First-principles data

* (0 0 1) monoclinic V10Mn surface in C2/m, No. 12, 9.7 Å thick film: r2SCAN mean distance to the nearest neighbour 2.372 Å, distance between the film's outermost nuclei 8.678 Å, shortest distance between two atoms 2.136 Å
* (0 0 1) orthorhombic ordered Cd0.5Hg0.5Te surface in Pnma, No. 62, 12.1 Å thick film: PBEsol mean distance to the nearest neighbour 2.745 Å, distance between the film's outermost nuclei 10.22 Å, shortest distance between two atoms 2.715 Å